* α-cristobalite SiO2(101) with 4.9 single silanols per nm², etch step (*O)3Si(SH) + HF(g) → (*O)3SiF + H2S(g) (HF replacing SH), 1.63 nm² cell: transition-state theory on RPBE//r2SCAN+rVV10 (remark: r2SCAN+rVV10 missed its lab check on barriers) base-10 logarithm of the reaction rate in s⁻¹ per unoccupied site, starting from the gaseous reactant at 1 Torr and 25 °C -16.5, base-10 logarithm of the reaction rate in s⁻¹ per unoccupied site, starting from the gaseous reactant at 1 Torr and 250 °C -8.3, base-10 logarithm of the reaction rate in s⁻¹ per unoccupied site, starting from the gaseous reactant at 1 Torr and 600 °C -3.8, log10 of the rate constant in s⁻¹ for reaction from the adsorbed state at 25 °C -12.0, log10 of the rate constant in s⁻¹ for reaction from the adsorbed state at 250 °C -1.6, log10 of the rate constant in s⁻¹ for reaction from the adsorbed state at 600 °C 4.0